Calculated properties

ωB97M-V//ωB97X-D3(BJ) predicts that the product adduct in the gas-phase ligand-exchange reaction of Ta(CH3O)5 with Zn(C2H5)2 to give Ta(C2H5)(CH3O)4 and Zn(C2H5)(CH3O) (singlet) (remark: not checked against measurements) has an enthalpy change from the free reactants at 298 K of -78.7 kJ/mol.
PBE0-D3(BJ)/SMD//B3LYP-D4 predicts that the wet chemical oxidation of the Ge-Si bond in SiGe (cluster model Ge(OH)3-SiH3) by aqueous H2SO5 (3 further explicit waters, etchant at 1 mol/L, its parts already together, multistep oxidation) (remark: this method missed its lab check) has a relative Gibbs energy of the pre-reactive complex (25 °C, separated reactants as zero) of 2.3 kJ/mol, a Gibbs energy of the first transition state relative to the separated reactants (Si-O forms, Ge-Si breaks and 2 H transfers, 25 °C) of 66.1 kJ/mol, a relative Gibbs free energy of the intermediate at 25 °C (bond broken and not replaced, separated reactants = 0) of -13.3 kJ/mol, a Gibbs energy of the second transition state relative to the separated reactants (Ge-O forms, O-O breaks and 2 H transfers, 25 °C) of 35.9 kJ/mol and a G(product complex) − G(separated reactants) at 25 °C of -425.8 kJ/mol.
RPBE//rev-vdW-DF2 predicts that the reaction HCOOH* → HCO* + OH* on Rh(111) precovered with 1.9 (MeCp) per nm² (1.57 nm² cell) (remark: the reactant is unbound in this method, so this means little) has a transition-state energy relative to the adsorbed reactant of 0.57 eV.
r²SCAN gives Cu replacing Si at the Σ5 (210) symmetric tilt boundary about [001] in fluorite-structured NiSi2 (one solute atom per 1.30 nm²) (remark: not checked against measurements) a ΔE_seg for the lowest-energy segregation site, bulk NiSi2 substitutional reference (negative = attractive) of 0.07 eV.
r²SCAN predicts that Co on Ga's site in beta-Ga2O3 [C2/m] (on the Ga site with 6 O neighbours at a mean 2.00 Å, net spin 0 μB at charge 0 and 1 μB at charge -1, in a metastable form at charge -1) (remark: the spin is unsure; a lower electronic state was found; a real capture probably passes through an excited state; the host also self-traps holes; from an extrapolated curve; such barriers missed their lab check, and real ones can be far lower) has an E_b (Marcus), hole capture, q = -1 of 0.67 eV.
optB88-vdW//rev-vdW-DF2 gives HCOOH(ads) → HCO(ads) + OH(ads) on I-covered Mo(110), initial I coverage 5.3 atoms nm⁻² (1.12 nm² cell) (remark: the same calculation in rev-vdW-DF2 missed its lab check on clean surfaces' barriers; the layer rearranges into a higher form than its reference, and a lower one may exist; any barrier to entering the layer is left out) a transition-state energy relative to the gas-phase reactant of -0.56 eV.
HSE06 ΔSCF on r2SCAN+rVV10 geometries gives an F atom (in ClF, which has no bond to the surface; bonded to Cl; accepting an H bond from O) of reacted ClF3 (split into ClF (with no bond to the surface) and 2 × F (on Ge)) on (OH + H)/Ge(100)-(2×1) (one pair per dimer, all OH on one side of the row) (coverage 0.78 per nm²) (remark: other products may be lower; less sure, as electrons probably drifted into a level that the hole pulls down; a charge-transfer final state, so the main line may lie higher) an E_B(F 1s) (adsorbate-free surface E_vac = 0, calibrated to one experimental line) of 689.85 eV.
r2SCAN+rVV10 predicts that the band of the antisymmetric Si-O stretch of O bonded to Ga and Si (mixed with the Ga-O stretch of O bonded to Ga and Si; one mode per cell) at the reacting site after the step O-H* + O-SiH2(NHtBu)* → (O)2SiH2* + tBuNH2 (earlier: SiH2(NHtBu)2 binds at O-H and loses NHtBu as tBuNH2) on amorphous InGaZnO4 with 6.9 OH per nm² (1.2 nm² cell) (remark: not checked against measurements; one small patch, and a learned potential made the glass; the product may have lower forms) has an out-of-plane IR intensity per cell of 0.5 km/mol.
r2SCAN+rVV10 gives the reaction O-Ta(NMe2)4* + N2H4 → O-Ta(NMe2)3(NHNH2)* + HNMe2 (co-reactant's ligand exchange; following O-H* + Ta(NMe2)5 → O-Ta(NMe2)4* + HNMe2; the grafted Ta is bonded to one O of the surface) on α-cristobalite SiO2(101) slab with 4.9 single Si–OH groups per square nanometer of surface (1.63 nm² cell) (remark: the saddle covers only a later part of the step) a lower bound on the imaginary barrier frequency ω‡ of 210 cm-1.
r2SCAN+rVV10 gives the reaction O-H* + InMe2(dmp) → O-InMe(dmp)* + CH4 (first ligand exchange; dmp = 3-dimethylaminopropyl) on bixbyite In2O3(111) with a bridging hydroxyl coverage of 3.4 OH/nm² (1.78 nm² cell) a difference in zero-point energy between the transition state and the adsorbed state of -0.13 eV, a zero-point correction to E_TS, with the separated reactants as the zero of energy of -0.12 eV and a difference in zero-point energy between the separated products and the separated reactants (products minus reactants) of -0.04 eV.
HSE06 gives Bi on In's site in InAl3As4 [P-43m] (an ordered alloy) a highest thermodynamically stable charge state of 2 e and a minimum stable charge state of 0.00 e.
PBEsol ΔSCF on r2SCAN+rVV10 geometries predicts that a Cl atom (in Cl3Si; bonded to Si; Cl-Si 2.03 Å; one of 4 alike) of the adsorbed product of the step Si2Cl6 → SiCl3* + SiCl3* (SiCl3 = trichlorosilyl) on bare InP(110) (coverage 0.68 per nm²) (remark: not checked against measurements; the product may have lower forms) has a Cl 2p3/2 binding energy minus that of Cl bonded to Si in gaseous Si2Cl6 of -1.43 eV.
DD-PBE0 predicts that H at an interstitial site in a-SnO2 (156-atom sample no. 2) (remark: a learned potential made the glass; not checked against measurements) has a position of the (+1/-1) defect level below the bottom of the conduction band (energetically most favourable site for each charge, hydride centres only at -1) of -0.98 eV and an E_CBM − ε(+1/-1), each charge state in its own ground-state site of -0.28 eV.
DD-PBE0 on HSE06 geometries gives the complex formed by Ta replacing Hf and Sc replacing Hf in ordered Hf0.5Zr0.5O2 [Pc, No. 7] (polar orthorhombic phase, Hf and Zr in alternate (001) planes, charge +1, spin 1/2, about C1 symmetry, nucleus: Hf with 7 O at 2.04 to 2.25 Å, 2.25 Å from the atom with the most spin) (remark: the isotropic part lacks core polarization) an isotropic hyperfine coupling constant of ¹⁷⁷Hf of -14.8 MHz and a dipolar ¹⁷⁷Hf hyperfine coupling constant T (A∥ = a_iso + 2T) of -0.58 MHz.
r²SCAN predicts that an In atom (bonded to 4 O and 1 H; to 5 O without the defect; 2.16 Å from the defect) at an O vacancy holding one H (charge +1; as H on metal; the missing O was bonded to 1 In, 1 Ga and 1 Zn; nearest metals Ga at 1.7 Å, In at 2.3 Å, Zn at 2.4 Å, In at 3.3 Å and Zn at 3.3 Å) in amorphous multicomponent oxide with In, Ga and Zn cations in a mole ratio of 2:1:2 (remark: not checked against measurements; a learned potential made the glass; without the cell's charged background, about 0.2 eV higher per unit of positive charge; with the core hole its sign may differ) has a ΔE_B(In 1s, initial state) with respect to the pristine-film In average of 0.52 eV and a defect-induced initial-state shift in the In 1s binding energy of the same atom of 0.73 eV.
PBEsol at r2SCAN's lattice predicts that the complex formed by H at an interstitial site and a Te-site vacancy in zinc-blende CdTe (charge +1, C2v symmetry, local vibrational mode: the 3rd highest of 3, a bend or wag of H across its bonds to Cd and Cd) has a vibrational wavenumber in the harmonic approximation using a cell with 64 sites and a single k point of 499 cm-1.
HSE06 gives the complex formed by Ta replacing Zr and Mg replacing Zr in monoclinic ZrO2 [P21/c, No. 14] (charge -2, spin 1/2, about C1 symmetry) a summed spin population Σρ(Mg) of 0.00 electrons, a summed spin population Σρ(O) of 0.24 electrons, a summed spin population Σρ(Ta) of 0.64 electrons and a summed spin population Σρ(Zr) of 0.12 electrons.
LC-ωPBE-D3(BJ)/SMD//B3LYP-D4 predicts that the aqueous cleavage of the Hf-N bond of HfF3-NHHf(OH)3 (a cluster model of the oxidised surface of a nitride of Hf) by HF2⁻ (3 further explicit waters, etchant at 1 mol/L, a path on which the metal first binds the new group) (remark: this method missed its lab check; includes the metal's uptake of water; the metal may hold too few waters; forms with a further bridge, which can be much lower, were left out) has a relative Gibbs energy of the pre-reactive complex (25 °C, separated reactants as zero) of -168.8 kJ/mol, a free energy of the Hf–F bond-forming transition state TS1 relative to the isolated reactants at 25 °C of -144.8 kJ/mol, a free-energy difference at 25 °C (first intermediate, with the bond intact and a non-water entering group attached to the metal, minus separated reactants) of -236.0 kJ/mol, a ΔG_TS2 (Hf-F bond forming + H transfer, T = 25 °C, relative to the free reactants) of -208.1 kJ/mol, a relative free energy of the bond-intact second intermediate bearing a new non-aqua ligand on the metal (25 °C, sum of isolated reactants set to zero) of -272.3 kJ/mol and a free energy of the third transition state (Hf-N bond breaking) with respect to the isolated reactants at 25 °C of -200.0 kJ/mol.
r2SCAN ΔSCF on r2SCAN+rVV10 geometries gives a C atom (in C8H12Pt; bonded to 3 H and Pt; C-Pt 2.05 Å) of reacted Pt(MeCp)Me3 (split into C9H15Pt (on N and Si) and H (on N)) on adsorbate-free β-Si3N4(0001) (coverage 0.67 per nm²) (remark: its lab check passed, but had no case like this; the surface is metastable, as it has a lower form; other products may be lower) an E_B(C 1s) (adsorbate-free surface E_vac = 0, calibrated to one experimental line) of 289.59 eV.
r2SCAN+rVV10 gives a single Sn adatom at a close-packed step on the Pt(100) surface (remark: this method missed its lab check on metal adatoms; the program warned about an electronic state) an adsorption energy of the adatom attached to the step from the lower terrace, free-atom reference (negative = bound) of -6.127 eV.
HSE06 gives Au on Si's site next to interstitial vanadium (V, which isn't a vacancy) in diamond cubic Si [Fd-3m] (charge +2, spin 1, about C2v symmetry, nucleus: Si with 4 Si at 2.35 to 2.36 Å, 4.8 Å from the atom with the most spin, mean of 2 alike) (remark: the isotropic part lacks core polarization) an isotropic ²⁹Si hyperfine parameter A_iso of -9.68 MHz and an anisotropic ²⁹Si hyperfine constant b (A∥ = a + 2b) of 0.99 MHz.
rev-vdW-DF2 gives the reaction Ru(cymene)(chd)* → Ru(cymene)* + chd* on Ru(0001) precovered with 5.7 NH per nm² (1.59 nm² cell, chd: 1,3-cyclohexadiene, cymene: p-cymene) (remark: the barrier may be too high, as the path starts above the reactants' lowest state) a TS Ru···C distance (bond cleavage) of 2.21 Å, a magnitude of the imaginary frequency at the transition state in the rigid-slab approximation of 173 cm-1, a transition-state net Bader charge of the adsorbate of -0.11 e and a zero-point energy correction to the forward activation energy of -0.18 eV.
HSE06 on r2SCAN geometries gives an O atom (bonded to 1 In, 1 Ga and 1 Zn; 2.84 Å from the defect) at an O vacancy (charge +2; the missing O was bonded to 2 Ga and 1 Zn; nearest metals Ga at 2.2 Å, Zn at 2.5 Å, Ga at 2.9 Å, Ga at 3.0 Å and Ga at 3.2 Å) in amorphous multicomponent oxide with In, Ga and Zn cations in a mole ratio of 1:4:1 (remark: such values missed their lab check; a learned potential made the glass; includes a lasting rearrangement of the glass) a ¹⁷O quadrupolar coupling constant C_Q of 5.45 MHz.
RPBE//r2SCAN+rVV10 gives the ligand transfer Cl* + HI → I* + HCl, which hands I to a top Hf atom (originally bonded to 4 O and 3 Cl) on chlorinated monoclinic HfO2(-111), with 9.2 Cl per nm² (1.31 nm² cell) (remark: r2SCAN+rVV10 missed its lab check on barriers; a lower path may exist; includes the strain of a crowded layer; the saddle may be that of another motion) a reaction barrier with respect to the adsorbed reactant of 1.65 eV and a transition-state energy relative to the separated reactants of 1.73 eV.